| Compound | Space group | System | Theory | Calculated band gap E_g [eV] |
|---|---|---|---|---|
| HfSiGe2O8 | P2/m | - | DD-r2SCANH | 4.8 |
| AgZn2InO4 | I-42m | - | HISS | 2.1 |
| Ga4Te3Se | P3m1 | at 1.5 GPa | M08-HX | 3.0 |
| Mg2Na2AsSb | P4mm, tetragonal | - | optPBE-vdW | 0.8 |